{"compound": "AuInCl6", "space_group": "C2, No. 5", "system": "NSP calculation", "method": "r²SCAN+rVV10", "density [g/cm³]": 4.07, "cohesive energy [eV/atom]": 2.71}
{"compound": "rhombohedral LaCuO3", "method": "DFT (r2SCAN)", "density [g/cm³]": 7.24, "cohesive energy [eV/atom]": 5.54}
{"compound": "La3Ni7B2", "space_group": "R-3m, No. 166", "method": "DFT (r2SCAN)", "density [g/cm³]": 8.31, "energy above competing phases [meV/atom]": 43, "cohesive energy [eV/atom]": 5.09, "states at Fermi level [per eV per atom]": 0.69}
{"compound": "LuSbO4", "space_group": "Cmmm, No. 65", "method": "r²SCAN+rVV10", "density [g/cm³]": 7.85, "energy above competing phases [meV/atom]": 72, "cohesive energy [eV/atom]": 5.73}
{"compound": "Rh3SnB", "space_group": "P4/mbm", "method": "DFT (r2SCAN)", "density [g/cm³]": 10.46, "energy above competing phases [meV/atom]": -4, "cohesive energy [eV/atom]": 5.61, "states at Fermi level [per eV per atom]": 0.17}
{"compound": "CsCoSn4", "space_group": "I4/mcm, No. 140", "method": "DFT-PBE", "density [g/cm³]": 5.83, "cohesive energy [eV/atom]": 3.17, "states at Fermi level [per eV per atom]": 0.40}
{"compound": "PbThTe3", "space_group": "Pnma, No. 62", "method": "r²SCAN+rVV10", "density [g/cm³]": 8.13, "energy above competing phases [meV/atom]": 34, "cohesive energy [eV/atom]": 4.41}
{"compound": "Na2PdF4", "space_group": "P2_1/c, No. 14", "method": "r²SCAN+rVV10", "density [g/cm³]": 4.07, "energy above competing phases [meV/atom]": -23, "cohesive energy [eV/atom]": 3.81}
{"compound": "KCaBi2O6", "space_group": "Pmc2_1, No. 26", "method": "DFT-PBEsol", "density [g/cm³]": 6.81, "states at Fermi level [per eV per atom]": 0.14}
{"compound": "BaCaCu3", "space_group": "R-3m, No. 166", "method": "DFT (r2SCAN)", "density [g/cm³]": 4.81, "cohesive energy [eV/atom]": 3.20, "states at Fermi level [per eV per atom]": 0.63}
{"compound": "SrNi2Ge2", "space_group": "I4/mmm, No. 139", "method": "DFT-PBE", "density [g/cm³]": 6.38, "energy above competing phases [meV/atom]": -25, "cohesive energy [eV/atom]": 4.23, "states at Fermi level [per eV per atom]": 0.65}
{"compound": "Na3B7O12", "space_group": "I-43d", "method": "DFT (r2SCAN)", "density [g/cm³]": 2.67, "energy above competing phases [meV/atom]": 8, "cohesive energy [eV/atom]": 6.21, "expt.": "(Na2O)0.30(B2O3)0.70 (alloy, amorphous): density 2.34 g/cm³ (annealed glass, batch composition, Archimedes in kerosene)"}
{"compound": "indium(I) chloride (InCl)", "space_group": "P6_3/mmc, No. 194", "method": "r²SCAN+rVV10", "density [g/cm³]": 3.22, "energy above competing phases [meV/atom]": 188, "cohesive energy [eV/atom]": 2.80, "expt.": "InCl (P213): density 4.19 g/cm³ (yellow form), cohesive energy 2.95 eV per atom"}
{"compound": "RbCu2Br3", "space_group": "Cmcm, No. 63", "method": "r²SCAN+rVV10", "density [g/cm³]": 4.62, "energy above competing phases [meV/atom]": 5, "cohesive energy [eV/atom]": 3.15}
{"compound": "B2 NbRu", "method": "DFT (r2SCAN)", "density [g/cm³]": 10.17, "energy above competing phases [meV/atom]": 98, "cohesive energy [eV/atom]": 6.58, "states at Fermi level [per eV per atom]": 1.26}
{"compound": "thorium silicate (ThSiO4)", "space_group": "I4_1/amd, No. 141", "method": "DFT (r2SCAN)", "density [g/cm³]": 6.65, "energy above competing phases [meV/atom]": -20, "cohesive energy [eV/atom]": 7.26, "expt.": "density 6.668 g/cm³ (thorite, X-ray)"}